Calculated properties

KNa5H4F2 [#8]; r2SCAN; conduction-band effective mass 0.57 m₀
ordered MgSe0.5Te0.5 [#160], (0001) biaxial strain, ε∥ = -3.6%, ε⊥ = 0; GLLB-SC; calculated bandgap 3.59 eV
CsMgSb [#129]; PET-OMAD-S (machine-learned potential); mean atomic volume 35.2 Å3/atom
Hg3As2Cl2 [#2]; r2SCAN+D3(BJ)-ATM+SOC; conduction-band effective mass 0.29 m₀
OsSi4P4 [#1], uniaxial [010] strain of -3%; PBEsol; frequency of the lowest Γ-point optical mode (negative values denote imaginary frequencies) 180.0 cm-1; mean high-frequency relative permittivity 15.32; long-wavelength index of refraction (isotropic average) 3.914
Sr2P [#141]; GAM; mean atomic volume 40.9 Å3/atom
GeBiSe3 [#148], same cell size and shape as SiBiSe3; rVV10; frequency of the lowest Γ-point optical mode (negative values denote imaginary frequencies) 26.62 cm-1
NaCrTiS4 [#8], external pressure of 5 GPa; LDA; largest local magnetic moment (spin contribution) 2.488 Bohr magnetons